Calculated properties

Si8CGe7 in #5; GFN1-xTB (tight binding); m_h* (harmonic average over directions): 0.259 mₑ; polycrystalline shear modulus in the Voigt-Reuss-Hill approximation: 44.52 GPa; VRH Young's modulus: 114.4 GPa; ν (Hill average): 0.285; theoretical Vickers hardness (H_v, empirical model): 6.723 GPa